DFT results

crystal, system, method, remark, result
conversion of aqueous [Al(H3SiO4)(H2O)5]²⁺ to [Al(H3SiO4)2(H2O)4]⁺ by uptake of H3SiO4⁻ and loss of H2O, "ligand, in any protonation state: silicate", ωB97M-V/C-PCM//B3LYP-D4 with no outer waters, the same calculation in ωB97M-V/SMD missed its lab check, log₁₀ K_bind (25 °C) 25.7
the aqueous equilibrium [Ce(H2O)8]³⁺ + Cl⁻ ⇌ [CeCl(H2O)7]²⁺ + H2O, -, ωB97M-V/SMD//B3LYP-D4 with 12 explicit outer waters, this method missed its lab check; the method's mean absolute error on like measurements is 1.8 log units, log₁₀ K_bind (25 °C) -1.5; standard molar Gibbs energy of reaction at 25 °C 8.6 kJ/mol